First-principles data

1. SrLaAgIn, (110) film, about 8 Å thick, with Zn for the outermost In: DFT-HSE06 calculated E<sub>g</sub> 0.00 eV
2. MgHf<sub>2</sub>Ni<sub>2</sub>, (100)-cut slab, slab thickness of about 7 Å, surface indexed in the ordered cell: DFT-HSE06 calculated E<sub>g</sub> 0.00 eV
3. VPt<sub>5</sub>Ni<sub>6</sub> (Immm, No. 71): DFT-HSE06 calculated E<sub>g</sub> 0.00 eV
4. TaMn<sub>2</sub>Ge (Fm-3m, No. 225), (110) slab, 4.2 Å thick: DFT-HSE06 calculated E<sub>g</sub> 0.00 eV
5. ordered TaSe<sub>0.75</sub>S<sub>1.25</sub> (Cm, No. 8): HSE06+D3(BJ) calculated E<sub>g</sub> 0.00 eV
6. BaSrBi2NiTe2O12 (R3): DFT-PBEsol calculated E<sub>g</sub> 0.84 eV
7. Ru<sub>2</sub>CoNiAl<sub>4</sub> (I4/mmm, No. 139), (100) slab, 6.2 Å thick: HISS calculated E<sub>g</sub> 0.00 eV
8. TiTe<sub>3</sub> (titanium tritelluride) (P2<sub>1</sub>/m, No. 11): r²SCAN+rVV10 calculated E<sub>g</sub> 0.00 eV
9. Hf<sub>4</sub>BiAsP<sub>2</sub> (P-6m2, No. 187): DFT-r2SCAN calculated E<sub>g</sub> 0.00 eV
10. TiNbMo (P3m1, No. 156), (11-20) slab, 4.5 Å thick: DFT-r2SCAN calculated E<sub>g</sub> 0.00 eV
11. Pb<sub>3</sub>SeTe<sub>2</sub> (Immm, No. 71), (001) slab, 6.7 Å thick: DFT-r2SCAN calculated E<sub>g</sub> 0.00 eV
12. VMn<sub>2</sub>Ga (Fm-3m, No. 225), (110) slab, 6.1 Å thick: DFT-r2SCAN (remark: doubtful) calculated E<sub>g</sub> 0.00 eV
13. ordered Si<sub>0.75</sub>Ge<sub>0.25</sub>S (Cm, No. 8): HISS calculated E<sub>g</sub> 1.02 eV
14. Ga3Al2As4Sb (Cm), (010) surface, 4.1 Å film: HSE12s calculated E<sub>g</sub> 2.23 eV
15. ordered Ca<sub>2</sub>Cu<sub>4</sub>Si<sub>0.5</sub>Ge<sub>0.5</sub>As<sub>3</sub> (I-42m, No. 121): DFT-HSE06 calculated E<sub>g</sub> 0.00 eV
16. Ba<sub>2</sub>SiO<sub>2</sub>S<sub>2</sub> (P2<sub>1</sub>/m, No. 11), (010) slab, 9.1 Å thick: MS-PBEl calculated E<sub>g</sub> 3.72 eV